Calculated properties

At the HSE level, NaICl2 in R-3m shows a theoretical widest gap near the Fermi level of 2.410 eV and a theoretical gap between filled and empty levels of 2.410 eV.
According to GGA-PBEsol, a (101) film of TaRu3Ge2 (about 11 Å thick (on the ordered crystal's own axes), with Pd for the outermost Ru) has a mean distance to the nearest neighbour of 2.546 Å, a height between the outermost atoms of 10.58 Å and a distance from a replaced site to the nearest atom of the rest of the film of 2.521 Å.